Calculated properties

compound, functional, remark, "formation energy ΔE_f with respect to gaseous CH4, NH3, SiH4 and H2 [eV]"
"SiH2N(C(CH3)(NCH3))(CH3)(ads) on Ni2Si(100) with Ni surface termination (δ phase, axis convention b < a < c)", r²SCAN+rVV10//rev-vdW-DF2, the same calculation in rev-vdW-DF2 missed its lab check, 1.53